{"compound": "Eu₂MnGe₂O₇", "space_group": "P4̄2₁m", "method": "PBE+U", "energy of formation [eV/atom]": -2.6}
{"compound": "ordered YTe₀.₅Se₀.₅", "space_group": "R3̄m", "method": "optB88-vdW", "energy of formation [eV/atom]": -1.6}